Calculations on Tl2La2PaS6 (thallium lanthanum protactinium sulfide) in C2/m, monoclinic with r2SCAN+rVV10 yield a net magnetic moment μ of 0.09 μB per atom. Calculations on Pd9Au2Sb (palladium gold antimonide) in P4/mmm, tetragonal with r2SCAN yield a Sb 5p PDOS per atom integrated over occupied states of 3.0 and an occupied Sb 5p band center relative to the Fermi level of -4.96 eV.